Simulation summary

Crystal & Case & Method & Remark & Quadrupole coupling C_Q of ⁷¹Ga [MHz] \\
\hline
non-crystalline InGaZnO$_4$ & Ga atom (bonded to 5 O; 3.94 Å from the defect) at an O vacancy holding one H (charge +1; as H on metal; the missing O was bonded to 1 Ga and 2 Zn; nearest metals Ga at 1.7 Å, Zn at 2.2 Å, Zn at 2.3 Å, Ga at 3.2 Å and Ga at 3.4 Å) & HSE06 on r2SCAN geometries & such values missed their lab check; a learned potential made the glass & 26.5 \\